Computed values

Calculations on TlPb3Br7 (C2/m) with r2SCAN+rVV10 yield a m*h,b of 0.61 mₑ, a hole effective mass mh* at 21° to the [101] axis of 1.8 mₑ and a hole effective mass mh* at 5° to the [10−1] axis of 3.0 mₑ.
Calculations on C10H20N4O4S (P-1) with r2SCAN+rVV10 yield a hole mass along the a-axis of 2.8 mₑ.
With r2SCAN, we obtain for NbPbRbO4 (P21/m) a hole effective mass at 7 degrees from the crystallographic a direction of 1.6 mₑ, a m* of holes at 7° from the normal to (001) of 8.8 mₑ and a m*h,b of 8.8 mₑ.
With r2SCAN, we obtain for Cu2CeSr2S5 (C2/m) a m*h,b of 0.80 mₑ, a hole effective mass at 3 degrees from the crystallographic a direction of 1.8 mₑ and a m* of holes at 3° from the normal to (001) of 16 mₑ.
With r2SCAN+U, we obtain for Fe3CrSn2P6O24 (R3) a valence-band hole effective mass within the ab plane of 17 mₑ and an effective hole mass along the crystallographic c axis of 3.5 mₑ.
Calculations on CrMgAc2O6 (P21/c) with r2SCAN+U yield a m*h,b of 3.0 mₑ, a hole effective mass at 9 degrees from the crystallographic a direction of 3.8 mₑ and a m* of holes at 9° from the normal to (001) of 11 mₑ.
With r2SCAN+rVV10, we obtain for SbCNS3F6 (P-1) a hole effective mass at 31° from the a* axis of 6.9 mₑ and a hole effective mass mh* at 7° to the [10−1] axis of 20 mₑ.
With r2SCAN, we obtain for BaCO3 (barium carbonate) (C2/m) an effective hole mass along the crystallographic c axis of 2.3 mₑ, a m*h,b of 2.5 mₑ and a hole effective mass perpendicular to the bc plane of 26 mₑ.
Calculations on Li2(OH)Cl (dilithium hydroxide chloride) (Pnma) with r2SCAN yield a m*h,b of 2.2 mₑ and a hole mass along the a-axis of 33 mₑ.
Calculations on Mg3Cs2S4 (Ibam) with r2SCAN+rVV10 yield an effective hole mass along the crystallographic c axis of 1.8 mₑ, a m*h,b of 3.4 mₑ and a hole mass along the a-axis of 4.2 mₑ.
Calculations on C6H6NO8PrS (P-1) with r2SCAN+rVV10 yield an effective mass of holes at 10° to the c-axis of 9.7 mₑ and a hole effective mass at 6 degrees from the crystallographic a direction of 10 mₑ.
Calculations on KHC3O2 (P21/c) with r2SCAN yield a hole effective mass at 4 degrees from the crystallographic a direction of 14 mₑ and a m* of holes at 4° from the normal to (001) of 50 mₑ.
With r2SCAN+rVV10, we obtain for TlAs4O6I (P6/mmm) a valence-band hole effective mass within the ab plane of 0.68 mₑ and an effective hole mass along the crystallographic c axis of 2.9 mₑ.
Calculations on NiP2O7 (R-3) with r2SCAN+U yield a valence-band hole effective mass within the ab plane of 3.8 mₑ and an effective hole mass along the crystallographic c axis of 4.3 mₑ.
With r2SCAN+rVV10, we obtain for PaBa2Sb3 (C2/m) an effective hole mass mh parallel to [10−1] of 1.1 mₑ, an effective hole mass mh parallel to [101] of 1.6 mₑ and a m*h,b of 2.4 mₑ.
Calculations on Np2VCl8 (C2/m) with r2SCAN+U+rVV10 yield a m*h,b of 3.0 mₑ and a hole effective mass perpendicular to the bc plane of 44 mₑ.
With r2SCAN+rVV10, we obtain for GaHSe (Cm) a m* of holes at 5° from the normal to (001) of 1.1 mₑ, a hole effective mass at 5 degrees from the crystallographic a direction of 3.4 mₑ and a m*h,b of 3.5 mₑ.
With r2SCAN+U+rVV10, we obtain for CoMg3Br8 (R-3m) a valence-band hole effective mass within the ab plane of 1.8 mₑ and an effective hole mass along the crystallographic c axis of 2.1 mₑ.
With r2SCAN+U, we obtain for MgMnSi2O6 (C2/c) a hole effective mass at 4 degrees from the crystallographic a direction of 10 mₑ, a m*h,b of 14 mₑ and a m* of holes at 4° from the normal to (001) of 24 mₑ.
Calculations on Au2Cs4HBr (P2/m) with r2SCAN+rVV10 yield a m*h,b of 1.1 mₑ, a hole effective mass mh* at 9° to the [10−1] axis of 1.2 mₑ and a hole effective mass mh* at 10° to the [101] axis of 1.4 mₑ.
Calculations on ZnPbBP2O9 (P-1) with r2SCAN yield a hole effective mass mh* at 23° to the [1−11] axis of 3.5 mₑ, a hole effective mass mh* at 17° to the [110] axis of 4.4 mₑ and a hole effective mass mh* at 18° to the [1−1−1] axis of 8.3 mₑ.
Calculations on PaAuCsS3 (Cmcm) with r2SCAN+rVV10 yield a hole mass along the a-axis of 29 mₑ.
Calculations on Na4BiH (C2/m) with r2SCAN+rVV10 yield an effective mass of holes at 2° to the c-axis of 0.29 mₑ, a m*h,b of 1.3 mₑ and a hole effective mass at 2° from the a* axis of 10 mₑ.
Calculations on NiGeO3 (Pmma) with r2SCAN+U yield a m*h,b of 1.4 mₑ, an effective hole mass along the crystallographic c axis of 2.1 mₑ and a hole mass along the a-axis of 5.2 mₑ.